We ran HSE on WMo2Si6 (No. 21) and found that its theoretical band gap is 0.45 eV.
We ran GGA-PBEsol on the ordered Hg0.8Zn0.2Se(11-20) surface (No. 160) (8.5-Å-thick slab) and found that its theoretical band gap is 0.70 eV.
We ran LDA on the CdMnZnTe3(010) surface (No. 44) (8.8-Å-thick slab) and found that its theoretical band gap is 0.35 eV.
We ran LDA on the (110) surface of CuPN2 (I-42d) (9.3 Å film) and found that its theoretical band gap is 1.68 eV.
When the (11-20) surface of KLiNb2Se4 (P-3m1) (8.8 Å film) is calculated with GGA-PBEsol, the theoretical band gap is 0.40 eV.
We ran GGA-PBEsol on HfGeSi4N8 (Pm) and found that its theoretical band gap is 2.83 eV.
We ran GGA-PBEsol on IrPtGeSi (No. 26) and found that its theoretical band gap is 0.00 eV.
We ran GGA-PBEsol on the TaW(100) surface (No. 65) (8.0-Å-thick slab) and found that its theoretical band gap is 0.00 eV.
When the NaCl-type SnSe(110) surface (12.6-Å-thick slab) is calculated with GGA-PBEsol, the theoretical band gap is 0.32 eV. In the lab, bulk SnSe (orthorhombic, Pnma) shows a band gap of 0.9 eV.
We ran GGA-PBEsol on the (110) surface of LaOBiTe2 (P4/nmm) (4.2 Å film) (remark: doubtful: the cells may differ in a second way, such as a distortion that only some of them made, so their differences needn't come from the stated change) and found that its theoretical band gap is 0.62 eV.
We ran HSE06@PBE on the BaPbSSe(11-20) surface (No. 160) (4.5-Å-thick slab) and found that its theoretical band gap is 3.07 eV.
When ordered Mg0.75Zn0.25O (No. 221) is calculated with PW91, the theoretical band gap is 2.20 eV.